r2SCAN on HSE06 geometries run on w-AlN, S-Zn pair (S_N–Zn_Al), charge +1, spin 1/2, about Cs symmetry, nucleus: N with 4 Al at 1.89 to 1.90 Å, 2.91 Å from the atom with the most spin, mean of 2 alike (remark: in a test radical the isotropic part was over 25% off the all-electron value) finished: ¹⁴N isotropic hyperfine coupling constant = 3.62 MHz, dipolar hyperfine coupling T of ¹⁴N (A∥ = A_iso + 2T) = 2.98 MHz
r2SCAN+rVV10 run on fluorosilicate glass (SiOF) with 7% F (modelled as Si36F8O68), reaction Si-O + H2S → Si-SH + H-O of one molecule with one Si-O bond, at one 1.62 Å bond picked as typical, with the attacked Si bonded to 4 O, and the leaving O to 2 Si at an angle of 142° to the bond (remark: this method missed its lab check on reaction energies; the glass is a bond-switching model) finished: ΔrG at 25 °C and gas partial pressures of 1 bar each = 2.00 eV, ΔrG at 400 °C and gas partial pressures of 1 bar each = 2.62 eV, ΔrG at 900 °C and gas partial pressures of 1 bar each = 3.38 eV
rev-vdW-DF2 run on reaction Ru(acac)2(CO)2* → Ru(acac)(CO)2* + acac* on Al-terminated RuAl(100), acac: acetylacetonate (remark: the barrier may be far too high, as the path may not begin at the reactant's lowest pose) finished: ZPVE correction to the forward barrier height = -0.03 eV
ωB97M-V//ωB97X-D3(BJ) run on gas-phase formation of Hf(CH3O)3Cl and Al(CH3O)Cl2 from Hf(CH3O)4 and AlCl3 via ligand exchange (remark: not checked against measurements) finished: ΔHr(T = 298 K) = -22.4 kJ mol⁻¹, ΔrG(100 °C, 1 bar) = -28.6 kJ mol⁻¹, ΔrG(200 °C, 1 bar) = -30.7 kJ mol⁻¹, ΔrG(300 °C, 1 bar) = -33.0 kJ mol⁻¹, ΔrG(400 °C, 1 bar) = -35.3 kJ mol⁻¹
transition-state theory on RPBE with r2SCAN+rVV10's prefactor run on lone Ta ad-atom on Ir(100) (remark: the same calculation in r2SCAN+rVV10 missed its lab check on barriers) finished: Γ_hop per path in the easiest direction at 25 °C = 5.2e-13 s⁻¹, Γ_hop per path in the easiest direction at 100 °C = 4.6e-08 s⁻¹, Γ_hop per path in the easiest direction at 250 °C = 0.020 s⁻¹, Γ_hop per path in the easiest direction at 400 °C = 27 s⁻¹
r2SCAN+rVV10 run on amorphous SiO2 with 4.1 OH per nm², reaction O-Si(NCO)3* + H2O → O-Si(NCO)2(OH)* + HNCO (co-reactant's ligand exchange; following O-H* + Si(NCO)4 → O-Si(NCO)3* + HNCO; the grafted Si is bonded to one O of the surface), 1.45 nm² cell (remark: one patch of a glass that a learned potential made) finished: TS bond length of the new Si-O bond = 1.71 angstrom, TS bond length of the new H-O bond = 1.21 angstrom, TS bond length of the new H-N bond = 1.31 angstrom, transition-state O-H bond length, shorter of the two bonds broken = 1.17 angstrom, interatomic O-H distance at the TS for the longer of two bonds that break = 1.20 angstrom, TS bond length of the scissile Si-N bond = 2.00 angstrom
r2SCAN-D4//ωB97X-D3(BJ) run on reactant complex of the gas-phase abstraction Cu(hfac)(vtms) + CH3 → Cu(Si(CH2)(CH3)2(CHCH2))(hfac) + CH4, doublet; hfac: hexafluoroacetylacetonate, vtms: vinyltrimethylsilane, SiC5H12 (remark: not checked against measurements) finished: enthalpy relative to the separated reactants at 298 K = -14.3 kJ mol⁻¹
r2SCAN ΔSCF on r2SCAN+rVV10 geometries run on (010) β-Ga2O3 hydroxylated to 5.8 bridging and 5.8 terminal OH/nm², surface Ga atom (bonded to 5 O, and to N of the adsorbate; 1.6 Å below the adsorbate-free surface's top heavy atom) beside the adsorbed product of the step O-H* + ZrCp(NMe2)3 → O-Zr(C5H5)(NMe2)2* + HNMe2, at a coverage of 0.73/nm² (remark: its lab check passed, but had no case like this; the product may have lower forms) finished: Ga 2p3/2 binding energy shift relative to the substrate peak = -0.26 eV, initial-state contribution to the substrate-referenced gallium 2p3/2 binding-energy shift = -0.16 eV, final-state term of ΔEB(Ga 2p3/2) relative to the substrate peak = -0.10 eV